Simulation summary

* the reaction Co(Me-amd)2(g) + 2/3 Si3H8(g) → CoSi2(s) + 2 CH3NC(CH3)NCH2(g) + 11/3 H2(g), Me-amd: N,N'-dimethylacetamidinate: optB88-vdW//rev-vdW-DF2 (remark: this method missed its lab check, putting depositions too far uphill) electronic reaction energy 0.09 eV, reaction free energy with each gas at 1 bar (200 °C) -2.42 eV, reaction free energy with each gas at 1 bar (300 °C) -2.85 eV, reaction free energy with each gas at 1 bar (400 °C) -3.29 eV
* reaction Ni(iPr-dad)2(g) + 2 SiH4(g) → NiSi2(s) + 4 CH3CN(g) + 4 C2H4(g) + 6 H2(g), iPr-dad: 1,4-diisopropyl-1,4-diazabutadiene: r2SCAN+rVV10//rev-vdW-DF2 (remark: this method missed its lab check, putting depositions too far uphill) electronic reaction energy 6.48 eV, reaction free energy with each gas at 1 bar (200 °C) -2.68 eV, reaction free energy with each gas at 1 bar (300 °C) -4.34 eV, reaction free energy with each gas at 1 bar (400 °C) -6.00 eV
* reaction ScCp3(g) + 5/2 [AlCl3]2(g) + 8 H2(g) → Al3Sc(s) + 2 AlCp(g) + CpH(g) + 15 HCl(g): RPBE//rev-vdW-DF2 (remark: this method missed its lab check, putting depositions too far uphill) electronic reaction energy 18.85 eV, reaction free energy with each gas at 1 bar (200 °C) 13.89 eV, reaction free energy with each gas at 1 bar (300 °C) 12.88 eV, reaction free energy with each gas at 1 bar (400 °C) 11.89 eV
* the reaction Ir(EtCp)(CO)2(g) → Ir(s) + cyclo[C(CHCH3)CHCHCHCH](g) + 2 CO(g) + 1/2 H2(g): r2SCAN+rVV10//rev-vdW-DF2 (remark: this method missed its lab check, putting depositions too far uphill) electronic reaction energy 2.62 eV, reaction free energy with each gas at 1 bar (200 °C) 0.59 eV, reaction free energy with each gas at 1 bar (300 °C) 0.22 eV, reaction free energy with each gas at 1 bar (400 °C) -0.14 eV
* reaction 7/4 NiSi2(s) + SiH3N(CH3)2(g) → 1/4 Si3N4(s) + 7/4 NiSi(s) + 2 SiC(s) + 9/2 H2(g): RPBE//rev-vdW-DF2 (remark: not checked against measurements) electronic reaction energy -0.97 eV, reaction free energy with each gas at 1 bar (200 °C) -3.18 eV, reaction free energy with each gas at 1 bar (300 °C) -3.50 eV, reaction free energy with each gas at 1 bar (400 °C) -3.82 eV
* reaction 9/2 [Cu(Me-amd)]2(g) + 13 Al(CH3)3(g) → Cu9Al4(s) + 9 Al(Me-amd)(CH3)2(g) + 21 CH3(g), Me-amd: N,N'-dimethylacetamidinate: RPBE//rev-vdW-DF2 (remark: this method missed its lab check, putting depositions too far uphill) electronic reaction energy 16.34 eV, reaction free energy with each gas at 1 bar (200 °C) 6.19 eV, reaction free energy with each gas at 1 bar (300 °C) 4.41 eV, reaction free energy with each gas at 1 bar (400 °C) 2.64 eV
* the reaction Rh(acac)(cod)(g) + 3/4 CH3OH(g) → Rh(s) + CH2CO(g) + 5 C2H4(g) + 7/4 CO(g), acac: acetylacetonate, cod: 1,5-cyclooctadiene: optB88-vdW//rev-vdW-DF2 (remark: this method missed its lab check, putting depositions too far uphill) electronic reaction energy 5.77 eV, reaction free energy with each gas at 1 bar (200 °C) 0.22 eV, reaction free energy with each gas at 1 bar (300 °C) -0.81 eV, reaction free energy with each gas at 1 bar (400 °C) -1.83 eV
* deposition of solid Ru from gaseous Ru(PF3)5 and HCOOH by Ru(PF3)5 + 15 HCOOH → Ru + 15 CO2 + 5 PH3 + 15 HF, with all other species gaseous: rev-vdW-DF2 (remark: this method missed its lab check, putting depositions too far uphill) electronic reaction energy 9.54 eV, reaction free energy with each gas at 1 bar (200 °C) -4.61 eV, reaction free energy with each gas at 1 bar (300 °C) -7.16 eV, reaction free energy with each gas at 1 bar (400 °C) -9.72 eV
* reaction Mo(PhMe)2(g) + 3 NH3(g) → Mo(s) + 11/2 C2H4(g) + 3 HCN(g): RPBE//rev-vdW-DF2 (remark: this method missed its lab check, putting depositions too far uphill) electronic reaction energy 5.73 eV, reaction free energy with each gas at 1 bar (200 °C) 1.31 eV, reaction free energy with each gas at 1 bar (300 °C) 0.49 eV, reaction free energy with each gas at 1 bar (400 °C) -0.31 eV
* overall reaction MoF5(g) + (13/2) SiH2I2(g) = MoSi2(s) + (5/4) SiF4(g) + (13/4) SiI4(g) + (13/2) H2(g): r2SCAN+rVV10//rev-vdW-DF2 (remark: this method missed its lab check, putting depositions too far uphill) electronic reaction energy -7.74 eV, reaction free energy with each gas at 1 bar (200 °C) -8.72 eV, reaction free energy with each gas at 1 bar (300 °C) -8.89 eV, reaction free energy with each gas at 1 bar (400 °C) -9.07 eV
* reaction 3 MoBr4(g) + SiCl4(g) + 8 H2(g) → Mo3Si(s) + 12 HBr(g) + 4 HCl(g): RPBE//rev-vdW-DF2 (remark: this method missed its lab check, putting depositions too far uphill) electronic reaction energy 4.63 eV, reaction free energy with each gas at 1 bar (200 °C) 1.91 eV, reaction free energy with each gas at 1 bar (300 °C) 1.37 eV, reaction free energy with each gas at 1 bar (400 °C) 0.85 eV
* the reaction 3/2 [RhCl(CO)2]2(g) + 11/2 SiH4(g) → Rh3Si4(s) + 3/2 SiCl2(g) + 6 CO(g) + 11 H2(g): rev-vdW-DF2 (remark: this method missed its lab check, putting depositions too far uphill) electronic reaction energy -1.16 eV, reaction free energy with each gas at 1 bar (200 °C) -8.62 eV, reaction free energy with each gas at 1 bar (300 °C) -10.01 eV, reaction free energy with each gas at 1 bar (400 °C) -11.42 eV
* reaction 1/2 [CoCl2]2(g) → Co(s) + Cl2(g): optB88-vdW//rev-vdW-DF2 (remark: this method missed its lab check, putting depositions too far uphill) electronic reaction energy 1.14 eV, reaction free energy with each gas at 1 bar (200 °C) 0.99 eV, reaction free energy with each gas at 1 bar (300 °C) 0.97 eV, reaction free energy with each gas at 1 bar (400 °C) 0.94 eV
* reaction Ni(tmeda)Cl2(g) + 4 SiH3Cl(g) → NiSi(s) + tmeda(g) + 3 SiCl2(g) + 6 H2(g), tmeda: tetramethylethylenediamine: r2SCAN+rVV10//rev-vdW-DF2 (remark: this method missed its lab check, putting depositions too far uphill) electronic reaction energy 3.68 eV, reaction free energy with each gas at 1 bar (200 °C) 0.09 eV, reaction free energy with each gas at 1 bar (300 °C) -0.56 eV, reaction free energy with each gas at 1 bar (400 °C) -1.22 eV
* reaction 5 Al(CH3CH(CH2)CH3)3(g) + 2 Co(CO)3(NO)(g) → Co2Al5(s) + 15 CH3C(CH2)CH3(g) + 6 CO(g) + 15/2 H2(g) + 2 NO(g): rev-vdW-DF2 (remark: this method missed its lab check, putting depositions too far uphill) electronic reaction energy 14.88 eV, reaction free energy with each gas at 1 bar (200 °C) -3.78 eV, reaction free energy with each gas at 1 bar (300 °C) -7.14 eV, reaction free energy with each gas at 1 bar (400 °C) -10.49 eV
* reaction Nb(N(CH3)2)5(g) + 2 SiCl4(g) + 3/2 H2(g) → NbSi2(s) + 5 HCN(g) + 5 CH4(g) + 8 HCl(g): RPBE//rev-vdW-DF2 (remark: this method missed its lab check, putting depositions too far uphill) electronic reaction energy 8.05 eV, reaction free energy with each gas at 1 bar (200 °C) -2.83 eV, reaction free energy with each gas at 1 bar (300 °C) -4.83 eV, reaction free energy with each gas at 1 bar (400 °C) -6.82 eV
* reaction Co(acac)2(g) + SiHCl3(g) + 2 H2(g) → CoSi(s) + 2 CH3CCH(g) + C2H4(g) + 2 CO(g) + 3 HCl(g) + 2 H2O(g), acac: acetylacetonate: rev-vdW-DF2 (remark: this method missed its lab check, putting depositions too far uphill) electronic reaction energy 7.17 eV, reaction free energy with each gas at 1 bar (200 °C) 2.15 eV, reaction free energy with each gas at 1 bar (300 °C) 1.17 eV, reaction free energy with each gas at 1 bar (400 °C) 0.21 eV
* reaction 2 Co(acac)3(g) + 9 Al(N(CH3)2)3(g) → Co2Al9(s) + 6 CH3CHCH2(g) + 15 CH3NCH2(g) + 6 C2H4(g) + 12 HCN(g) + 12 CO(g) + 57/2 H2(g), acac: acetylacetonate: r2SCAN+rVV10//rev-vdW-DF2 (remark: this method missed its lab check, putting depositions too far uphill) electronic reaction energy 76.96 eV, reaction free energy with each gas at 1 bar (200 °C) 18.49 eV, reaction free energy with each gas at 1 bar (300 °C) 8.32 eV, reaction free energy with each gas at 1 bar (400 °C) -1.87 eV
* the reaction Al3Sc(s) + AlCl3(g) → ScCl3(s) + 4 Al(s): rev-vdW-DF2 (remark: this method missed its lab check, putting depositions too far uphill) electronic reaction energy -1.77 eV, reaction free energy with each gas at 1 bar (200 °C) -0.94 eV, reaction free energy with each gas at 1 bar (300 °C) -0.78 eV, reaction free energy with each gas at 1 bar (400 °C) -0.62 eV
* the reaction Ru(s) + O2(g) → RuO2(s): r2SCAN+rVV10//rev-vdW-DF2 (remark: not checked against measurements) electronic reaction energy -3.73 eV, reaction free energy with each gas at 1 bar (200 °C) -2.77 eV, reaction free energy with each gas at 1 bar (300 °C) -2.58 eV, reaction free energy with each gas at 1 bar (400 °C) -2.40 eV
* reaction Cu(P(CH3)3)(acac)(g) + 3 AlH3(N(CH3)3)(g) → CuAl2(s) + AlH2(acac)(g) + 3 N(CH3)3(g) + P(CH3)3(g) + 7/2 H2(g), acac: acetylacetonate: RPBE//rev-vdW-DF2 (remark: this method missed its lab check, putting depositions too far uphill) electronic reaction energy -2.29 eV, reaction free energy with each gas at 1 bar (200 °C) -5.12 eV, reaction free energy with each gas at 1 bar (300 °C) -5.66 eV, reaction free energy with each gas at 1 bar (400 °C) -6.20 eV
* reaction Pt(PF3)4(g) + SiH3CH3(g) → PtSi(s) + 4 PF3(g) + H2(g) + CH4(g): rev-vdW-DF2 (remark: this method missed its lab check, putting depositions too far uphill) electronic reaction energy -0.09 eV, reaction free energy with each gas at 1 bar (200 °C) -3.06 eV, reaction free energy with each gas at 1 bar (300 °C) -3.62 eV, reaction free energy with each gas at 1 bar (400 °C) -4.18 eV
* reaction 17 CuAl2(s) + Cu(acac)2(g) → 4/3 Al2O3(s) + 10/3 Al4C3(s) + 18 CuAl(s) + 7 H2(g), acac: acetylacetonate: rev-vdW-DF2 (remark: this method missed its lab check, putting depositions too far uphill) electronic reaction energy -17.34 eV, reaction free energy with each gas at 1 bar (200 °C) -20.57 eV, reaction free energy with each gas at 1 bar (300 °C) -20.88 eV, reaction free energy with each gas at 1 bar (400 °C) -21.20 eV
* reaction 8 AlH3(N(CH3)3)(g) + TaBr5(g) → Al3Ta(s) + 5 AlH2Br(g) + 8 N(CH3)3(g) + 7 H2(g): RPBE//rev-vdW-DF2 (remark: this method missed its lab check, putting depositions too far uphill) electronic reaction energy -0.23 eV, reaction free energy with each gas at 1 bar (200 °C) -7.94 eV, reaction free energy with each gas at 1 bar (300 °C) -9.39 eV, reaction free energy with each gas at 1 bar (400 °C) -10.85 eV